Calculated properties

Q: What does r2SCAN+SOC give for a Zr(Ta) center (site 1 of 3) in C8Hf3NbTa4 [P2/m] (1 in 8)?
A: The DOS within ~0.4 eV of E_F is 0.254 states/eV per atom.

Task: estimate the PET-OMAD-S (machine-learned potential) result for BaH3N3Sr5 [P31m].
Answer: K_0 37 GPa

Task: estimate the LDA result for NbTa3V3 [R-3] (remark: doubtful: it includes the strain energy of another functional's geometry).
Answer: ΔH_f 0.06 eV atom⁻¹

Task: estimate the vdW-DF-cx result for RuTi2 (010) [Cmcm] (19.8 Å film) (remark: doubtful: it includes the strain energy of another functional's geometry).
Answer: surface formation energy 2.74 J/m²

Task: estimate the r2SCAN result for GeSi5V2W [C2].
Answer: ΔH_f -0.32 eV atom⁻¹

Task: estimate the PBEsol result for Ca2Zn7Ga [P-4m2].
Answer: K_0 63 GPa

Task: estimate the PBEsol result for MnGaB [Cmmm].
Answer: ΔH_f -0.37 eV atom⁻¹

Q: What does PBEsol give for CrP2 (100) [C2/m] (10.6 Å film)?
A: The surface formation energy is 1.75 J/m².

Q: What does PBEsol give for a neutral Sb(S) center (next to 2 Sb and 1 Y) in K2S4SbY [P2/m] (32-atom cell, from the pure elements)?
A: The formation energy E_f is 2.94 eV.

Q: What does HSE06 give for an In(Cd) center (site 1 of 3) in ordered Mg0.25Cd0.75S0.25Se0.75 [Pm] (8.33% In)?
A: The calculated largest energy gap near the Fermi level is 1.920 eV and the calculated E_gap (HOMO-LUMO) is 0.000 eV.

Q: What does r2SCAN+D3(BJ)-ATM+SOC give for a B(C) center in CMo3N5Nb3 [P3m1] (1 in 4)?
A: The DOS within ~0.4 eV of E_F is 0.438 states/eV per atom.

Q: What does r2SCAN give for ScIn2AlGaN5 [Cm]?
A: The K_0 is 162 GPa.